Computed values

With DFT (r2SCAN), we obtain for Al1 B2 Mn5 Ta2 (P4/mbm, No. 127) a mean Bader charge on tantalum atoms of 1.12 e, a mean Bader charge on manganese atoms of -0.20 e, a mean Bader charge on aluminum atoms of 0.99 e and a mean Bader charge on boron atoms of -1.12 e. Calculations on K2 Rb1 Sb3 Sn1 (Cm, No. 8) with r2SCAN+rVV10 yield a mean Bader charge on rubidium atoms of 0.72 e, a mean Bader charge on potassium atoms of 0.76 e, a mean Bader charge on tin atoms of -0.07 e and a mean Bader charge on antimony atoms of -0.72 e. Calculations on Fr2ZrTe3 (Cmcm) with r2SCAN+rVV10 yield a mean Bader charge on francium atoms of 0.79 e, a mean Bader charge on zirconium atoms of 1.76 e and a mean Bader charge on tellurium atoms of -1.11 e. With r2SCAN+rVV10, we obtain for Br5 N2 Tl4 (C2/m, No. 12) a mean Bader charge on thallium atoms of 0.74 e, a mean Bader charge on nitrogen atoms of -0.04 e and a mean Bader charge on bromine atoms of -0.58 e. With DFT (r2SCAN), we obtain for Ca4 La1 Pd2 (P21/m, No. 11) a mean Bader charge on calcium atoms of 1.06 e, a mean Bader charge on lanthanum atoms of 0.96 e and a mean Bader charge on palladium atoms of -2.61 e. Calculations on Al5 S8 (F-43m, No. 216) with DFT (r2SCAN) yield a mean Bader charge on aluminum atoms of 2.37 e and a mean Bader charge on sulfur atoms of -1.48 e. With r2SCAN+rVV10, we obtain for Bi2 O1 Sr3 (Cmcm, No. 63) a mean Bader charge on strontium atoms of 1.41 e, a mean Bader charge on bismuth atoms of -1.36 e and a mean Bader charge on oxygen atoms of -1.52 e. With r2SCAN+U, we obtain for Ba1 Cu2 O8 V2 (P-1, No. 2) a mean Bader charge on barium atoms of 1.68 e, a mean Bader charge on copper atoms of 1.28 e, a mean Bader charge on vanadium atoms of 2.25 e and a mean Bader charge on oxygen atoms of -1.09 e. With r2SCAN+U, we obtain for Cs1 I6 Pu1 (P-1, No. 2) a mean Bader charge on cesium atoms of 0.86 e, a mean Bader charge on plutonium atoms of 1.84 e and a mean Bader charge on iodine atoms of -0.45 e. With DFT (r2SCAN), we obtain for Mo3 Sc1 (Immm, No. 71) a mean Bader charge on scandium atoms of 1.35 e and a mean Bader charge on molybdenum atoms of -0.45 e. Calculations on C4H7CdIN2OS2 (P21/c, No. 14) with r2SCAN+rVV10 yield a mean Bader charge on iodine atoms of -0.51 e. With DFT (r2SCAN), we obtain for Ir6 Nb1 Zn5 (Cmmm, No. 65) a mean Bader charge on niobium atoms of 1.67 e, a mean Bader charge on iridium atoms of -0.77 e and a mean Bader charge on zinc atoms of 0.59 e. Calculations on Bi1 La1 S3 (P21/m, No. 11) with r2SCAN+rVV10 yield a mean Bader charge on lanthanum atoms of 1.92 e, a mean Bader charge on bismuth atoms of 1.39 e and a mean Bader charge on sulfur atoms of -1.10 e. With DFT (r2SCAN), we obtain for Ge2 Ni8 Zn1 (C2/m, No. 12) a mean Bader charge on nickel atoms of -0.08 e, a mean Bader charge on zinc atoms of 0.29 e and a mean Bader charge on germanium atoms of 0.18 e. Calculations on Co3 O8 V2 (Cmc21, No. 36) with r2SCAN+U yield a mean Bader charge on cobalt atoms of 1.47 e, a mean Bader charge on vanadium atoms of 2.28 e and a mean Bader charge on oxygen atoms of -1.12 e. With DFT (r2SCAN), we obtain for Ag3 Ba3 Pt2 (Cmcm, No. 63) a mean Bader charge on barium atoms of 1.29 e, a mean Bader charge on platinum atoms of -1.19 e and a mean Bader charge on silver atoms of -0.50 e. With DFT (r2SCAN), we obtain for Ag1 Ir5 S8 (F-43m, No. 216) a mean Bader charge on silver atoms of 0.43 e, a mean Bader charge on iridium atoms of 0.56 e and a mean Bader charge on sulfur atoms of -0.40 e. Calculations on La1 Sr1 Te2 (P-3m1, No. 164) with r2SCAN+rVV10 yield a mean Bader charge on strontium atoms of 1.46 e, a mean Bader charge on lanthanum atoms of 1.51 e and a mean Bader charge on tellurium atoms of -1.49 e. With DFT (r2SCAN), we obtain for Pd15CuBi4 (P4/mmm) a mean Bader charge on palladium atoms of -0.20 e, a mean Bader charge on copper atoms of 0.26 e and a mean Bader charge on bismuth atoms of 0.69 e. With DFT (r2SCAN), we obtain for Fe1 Sn2 Y1 (P-1, No. 2) a mean Bader charge on yttrium atoms of 1.64 e, a mean Bader charge on iron atoms of -0.34 e and a mean Bader charge on tin atoms of -0.65 e. With r2SCAN+rVV10, we obtain for C2H5Li2NO6S (Pna21, No. 33) a mean Bader charge on lithium atoms of 0.91 e, a mean Bader charge on carbon atoms of 1.03 e, a mean Bader charge on oxygen atoms of -1.42 e, a mean Bader charge on nitrogen atoms of -1.14 e, a mean Bader charge on hydrogen atoms of 0.34 e and a mean Bader charge on sulfur atoms of 4.09 e. Calculations on K4 Se6 Si1 Sn1 (P1, No. 1) with r2SCAN+rVV10 yield a mean Bader charge on potassium atoms of 0.82 e, a mean Bader charge on tin atoms of 1.25 e, a mean Bader charge on silicon atoms of 2.19 e and a mean Bader charge on selenium atoms of -1.12 e. Calculations on Al1 Ti1 V6 (Amm2, No. 38) with DFT (r2SCAN) yield a mean Bader charge on titanium atoms of 0.88 e, a mean Bader charge on vanadium atoms of -0.07 e and a mean Bader charge on aluminum atoms of -0.45 e. Calculations on Fe4 Ge6 Sr1 (I-42m, No. 121) with DFT (r2SCAN) yield a mean Bader charge on strontium atoms of 1.31 e, a mean Bader charge on iron atoms of 0.01 e and a mean Bader charge on germanium atoms of -0.23 e.